DFT results

optB88-vdW//r²SCAN+rVV10 run on hydroxylated (1̄11) surface of monoclinic HfO₂ with terminal and bridging OH coverages of 2.3 and 2.3 nm⁻², respectively, reaction Ru(tmm)(CO)3 → Ru(tmm)(CO)2* + CO (Ru(tmm)(CO)3 = tricarbonyl(trimethylenemethane)ruthenium), simulation cell cross-section 1.31 nm² (remark: not checked against measurements) finished: reaction energy (from the separated reactants to the adsorbed products) = 0.22 eV, reaction energy (from the separated reactants to the separated products) = 0.46 eV, desorption energy of the gaseous product = 0.24 eV